Simulation summary

[DFT (PBEsol)] V4Fe3Co3Al2 (I4/mmm): net magnetic moment μ = 0.3 μB per atom